## tantalum nitride (P-6m2, no. 187), S in an interstitial position (S_i), lowest-energy site, S kicks out N and occupies its site, S coordinated by 6 Ta and 4 N, host N displaced off-lattice
r²SCAN results
remark: rough, from a coarse k-mesh
relaxation volume: 20.0 Å^3

## gaseous RuCpCl(CO)2, name: dicarbonylchloro(cyclopentadienyl)ruthenium
G0W0@ωB97X-D3(BJ)//ωB97X-D3(BJ) results
remark: not checked against measurements
binding energy of occupied level 19, counted from the highest, with levels of like energy grouped: 28.0 eV
binding energy of occupied level 20, counted from the highest, with levels of like energy grouped: 34.9 eV

## amorphous In-Ga-Zn oxide (In:Ga:Zn = 2:3:1), O atom (bonded to 2 In and 1 Ga; 2.99 Å from the defect) at an O vacancy with one H 2.5 Å away (charge -1; as H on metal; the missing O was bonded to 2 In, 1 Ga and 1 Zn; the metals nearest to the vacant site are In at 1.6 Å, Ga at 1.7 Å, Zn at 2.3 Å, In at 2.6 Å and In at 3.5 Å)
r²SCAN results
remark: not checked against measurements; a learned potential made the glass; metals trap two of the electrons, and in HSE06 such forms are almost never as stable as charge +1; without the cell's charged background, about 0.2 eV higher per unit of positive charge; with the core hole its sign may differ
initial-state O 1s core-level shift (CLS) from the mean O binding energy in the defect-free film: 0.08 eV
initial-state O 1s core-level binding energy shift relative to the same atom in the defect-free structure: -0.02 eV

## indium zinc oxide (amorphous, 2 In per 1 Zn), O atom (bonded to 2 In and 2 Zn at 1.94 to 2.19 Å), melt-quench model no. 3, without defects
r2SCAN with semicore states results
remark: such values missed their lab check; a learned potential made the glass
nuclear quadrupole coupling constant C_Q of ¹⁷O: 1.46 MHz

## zinc-blende indium phosphide, Si–Cd complex (Si_In–Cd_In), lowest-energy configuration for each charge state
HSE06 results
algebraically smallest eigenvalue of Pij, the elastic dipole tensor, in the 0 charge state (positive if the crystal expands): -7.9 eV
intermediate eigenvalue of the elastic dipole tensor in charge state 0 (positive for lattice expansion): -7.5 eV
P1 in the 0 charge state (elastic dipole principal values ordered P1 ≥ P2 ≥ P3, positive for dilatation of the crystal): -7.1 eV

## gas-phase CH3OH activation by RuH2(PF3)3 through oxidative addition to yield RuH3(CH3O)(PF3)3
ωB97X-D3(BJ) results
remark: a species has a lower, rearranged form; a species is a high-lying quintet, not what would really form
d(O–H) of the broken bond in the product: 2.86 Å
O–H Mayer bond order in the product (broken bond): 0.00
length of the newly formed Ru–O bond in the product: 1.91 Å
BO_Mayer(Ru–O) of the new bond in the product: 0.91
length of the newly formed Ru–H bond in the product: 1.72 Å
BO_Mayer(Ru–H) of the new bond in the product: 0.70

## an O dangling bond (backed by one Al) near the interface of amorphous Al2O3 on monolayer MoS2, 0.9 Å into the amorphous Al2O3 from interface 2, total charge 0, reaction: O-H → bare O + H on a nearby anion
RPBE results
remark: one path at one site in one model; not checked against measurements
EFS − EIS: 2.90 eV

## gas-phase dissociative ionization e⁻ + CoCp(C2Me2) → CoCp⁺ + MeC≡CMe + 2 e⁻, C2Me2: 2-butyne
r2SCAN-D4//ωB97X-D3(BJ) results
remark: not checked against measurements; a ground state's spin is unsure
thermodynamic energy threshold E_thr at 0 K: 9.19 eV